First-principles data

DD-PBE0 on HSE06 geometries run on monoclinic hafnium oxide [P21/c], calcium replacing hafnium adjacent to niobium replacing hafnium, charge 0, spin 1/2, about C1 symmetry, nucleus: Hf with 7 O at 2.04 to 2.20 Å, 2.09 Å from the atom with the most spin (remark: this charge is never the stable one) finished: ∫(ρ↑ − ρ↓) dV over the atom's Voronoi cell = -0.017 electrons
r2SCAN on HSE06 geometries run on 4H-SiC [P63mc], Cl on C's site next to Ti on Si's site, 4H polytype, charge +1, spin 1, on the quasi-cubic site of C and the quasi-cubic site of Si, about Cs symmetry, nucleus: Si with 4 C at 1.87 to 1.90 Å, 4.8 Å from the atom with the most spin, mean of 2 alike (remark: the ground state is unsure) finished: ∫(ρ↑ − ρ↓) dV over the atom's Voronoi cell = 0.019 electrons